Formula & Functional & Remark & Result \\
\hline
Rh₂Si/Si (100) Schottky contact, with segregated O & r2SCAN with HSE06 band edges & this method failed its lab check & barrier height ΦBn 0.59 eV; barrier height ΦBp 0.53 eV \\
Zr₂Rh/diamond (111) Schottky contact & r2SCAN & - & γ_int 2.59 J/m2 \\